{"compound": "Na3SbSe3", "space_group": "P2_13", "system": "at 300 K", "method": "r2SCAN+rVV10", "lattice thermal conductivity [W m⁻¹ K⁻¹]": 0.54, "lattice thermal conductivity without isotope scattering [W m⁻¹ K⁻¹]": 0.54, "lattice thermal conductivity κL for 100 nm grains [W m⁻¹ K⁻¹]": 0.48, "thermal diffusivity of the lattice [mm²/s]": 0.34, "CV/V [MJ/(m³ K)]": 1.58, "heat-capacity-weighted relative anharmonic linewidth (% of phonon frequency)": 7.0}
{"compound": "Mn4Ta2O9", "space_group": "P-3c1", "system": "at 300 K", "method": "r2SCAN+U", "lattice thermal conductivity [W m⁻¹ K⁻¹]": 4.1, "lattice thermal conductivity without isotope scattering [W m⁻¹ K⁻¹]": 4.2, "lattice thermal conductivity κL for 100 nm grains [W m⁻¹ K⁻¹]": 3.0, "thermal diffusivity of the lattice [mm²/s]": 1.5, "CV/V [MJ/(m³ K)]": 2.80, "heat-capacity-weighted relative anharmonic linewidth (% of phonon frequency)": 3.1}
{"compound": "MgFeGeO4", "space_group": "Imma", "system": "at 600 K", "method": "r2SCAN+U", "κ_lat (a axis) [W m⁻¹ K⁻¹]": 9.1, "LTC along the b-axis [W m⁻¹ K⁻¹]": 10, "c-axis lattice thermal conductivity [W m⁻¹ K⁻¹]": 9.0}
{"compound": "MgSbF5", "space_group": "P2_1/c", "system": "at 300 K", "method": "r2SCAN", "κ_lat (a axis) [W m⁻¹ K⁻¹]": 2.2, "LTC along the b-axis [W m⁻¹ K⁻¹]": 1.8, "c-axis lattice thermal conductivity [W m⁻¹ K⁻¹]": 1.8}
{"compound": "6H-perovskite Ba3MgSb2O9", "system": "at 600 K", "method": "r2SCAN", "κ_lat (a axis) [W m⁻¹ K⁻¹]": 1.7, "LTC along the b-axis [W m⁻¹ K⁻¹]": 1.7, "c-axis lattice thermal conductivity [W m⁻¹ K⁻¹]": 1.9}
{"compound": "alpha-TeO2", "space_group": "P4_12_12", "system": "at 300 K", "method": "r2SCAN", "lattice thermal conductivity [W m⁻¹ K⁻¹]": 3.3, "lattice thermal conductivity without isotope scattering [W m⁻¹ K⁻¹]": 3.3, "lattice thermal conductivity κL for 100 nm grains [W m⁻¹ K⁻¹]": 2.6, "thermal diffusivity of the lattice [mm²/s]": 1.5, "CV/V [MJ/(m³ K)]": 2.20, "heat-capacity-weighted relative anharmonic linewidth (% of phonon frequency)": 3.1, "measured": "thermal conductivity = 3 W/(m K) (paratellurite, single crystal)"}
{"compound": "spinel Y2CdS4", "space_group": "Fd-3m", "system": "at 600 K", "method": "r2SCAN+rVV10", "lattice thermal conductivity [W m⁻¹ K⁻¹]": 2.7, "lattice thermal conductivity without isotope scattering [W m⁻¹ K⁻¹]": 2.7, "lattice thermal conductivity κL for 100 nm grains [W m⁻¹ K⁻¹]": 1.6, "thermal diffusivity of the lattice [mm²/s]": 1.7, "CV/V [MJ/(m³ K)]": 1.61, "heat-capacity-weighted relative anharmonic linewidth (% of phonon frequency)": 3.4}
{"compound": "NiAl2S4", "space_group": "P4_122", "system": "at 600 K", "method": "r2SCAN", "lattice thermal conductivity [W m⁻¹ K⁻¹]": 6.1, "lattice thermal conductivity without isotope scattering [W m⁻¹ K⁻¹]": 6.1, "lattice thermal conductivity κL for 100 nm grains [W m⁻¹ K⁻¹]": 3.5, "thermal diffusivity of the lattice [mm²/s]": 2.7, "CV/V [MJ/(m³ K)]": 2.28, "heat-capacity-weighted relative anharmonic linewidth (% of phonon frequency)": 2.0}